Simulation summary

Al4W2Nb3Ti3 [No. 139]
functional: WC
remark: doubtful: it includes the strain energy of another functional's geometry
formation energy referenced to the P4/mmm phases of Ti3WAl2 and Nb3WAl2: -3.732 meV atom⁻¹